DFT results

crystal  system  method  remark  greatest force pulling the departing fragment back [eV/Å]  height gained by the departing fragment at the maximum pull-back force [angstrom]
monoclinic HfO2(-111), initially bare, with O replaced by 2 F at 0.8 per nm²  recoil ejection of HfF from the surface, E_kick = 19.28 eV away from the surface along its normal, on HfF as a whole incl. bridging ligands, single run, 5 Hf-O, 1 Hf-F and 1 F-Hf anchoring bonds, Hf 1.23 Å below the topmost atom, 1.31 nm² cell, 0 K, fragment tracked as kicked atoms with attached ligands, dissociated ones removed  r2SCAN molecular dynamics  may be off, as the trajectory didn't conserve energy well  7.08  1.10